Calculated properties

At the DFT-r2SCAN level, VSi2 on CdZnTe2(110) shows an interface energy of 1.57 J/m².
At the DFT-r2SCAN level, TaIr on GaAs(001) shows an interface energy of 1.38 J/m².
At the DFT-r2SCAN level, Mg2Au on Ge(001) shows an interface energy of 0.66 J/m².
At the DFT-r2SCAN level, the TiNi<sub>2</sub>Ga/InGaP<sub>2</sub> (110) interface shows an interface energy of 0.80 J/m².
According to DFT-r2SCAN, the TiNi/AlGaN<sub>2</sub> (000-1) interface has an interface energy of -0.64 J/m².
At the DFT-r2SCAN level, the Ca/ZnS (110) interface shows an interface energy of -5.70 J/m².
At the DFT-r2SCAN level, LaPd3 on SiGe(110) shows an interface energy of -0.22 J/m².
According to DFT-r2SCAN, the LaCu<sub>2</sub>/c-BN (110) interface has an interface energy of 2.86 J/m².
At the DFT-r2SCAN level, CaMg2 on AlN(10-10) shows an interface energy of 1.53 J/m².
At the DFT-r2SCAN level, the Gd/AlGaAs<sub>2</sub> (110) interface shows an interface energy of -3.21 J/m².
At the DFT-r2SCAN level, the TiSi<sub>2</sub>/Si (001) interface, with interfacial Au shows an interface energy of 1.35 J/m².
According to DFT-r2SCAN, Zr3Ir on GaN(10-10) has an interface energy of -0.43 J/m².